First-principles data

Task: estimate the DFT-PBEsol result for the (001) face of Mn1 Si2 (space group I4/mmm) (11.0 Å film).
Answer: γ_surf 2.27 J m-2

Q: What does DFT-r2SCAN give for Cu2 Hf5 W1 (space group Fmmm)?
A: The average DOS within approximately ±0.4 eV of the Fermi level is 0.915 states/eV per atom.

Q: What does WC give for the (11-20) surface of KRhSe2 (space group R3m) (5.7 Å film)?
A: The IP is 3.32 eV.

Task: estimate the DFT (LDA) result for the neutral point defect K_{Au} in As2 Au3 K3 (space group R-3m) (32-atom cell, from the pure elements) (remark: doubtful: it includes the strain energy of another functional's geometry).
Answer: E_form 0.52 eV

Q: What does HSE06+D3(BJ) give for a sheet of VSn2S4Se2 (space group C2/m) (2 layers)?
A: The net spin moment is 0.11 μ_B/atom.

Q: What does DFT-PBEsol give for La1 Ru1 Sn1 (space group C2/m) (remark: without LO-TO splitting)?
A: The top zone-centre optical mode is 229 1/cm.

Task: estimate the DFT-r2SCAN result for the (100) surface of Sr2Au2Al (space group Fdd2) (8.1 Å film).
Answer: γ_surf 0.70 J m-2

Q: What does LC-ωPBE give for the neutral point defect Hf_{i} in Al1 Au1 Hf1 (space group F-43m) (48-atom cell) (remark: doubtful: the run may have ended in a false, metastable or unconverged electronic or spin state)?
A: The net spin magnetic moment per cell is 2 μB and the largest local magnetic moment (spin contribution) is 0.056 μB.